With DD-PBE0 on HSE06 geometries, we obtain for indium on the aluminum site (In_Al) in corundum (Al2O3) (charge +1, spin 1/2, about C1 symmetry, nucleus: Al with 6 O at 1.82 to 2.00 Å, 1.86 Å from the atom with the most spin) an e²qQ/h of ²⁷Al of -2.98 MHz and an integrated spin magnetization in the atom's Voronoi volume of -0.010 electrons.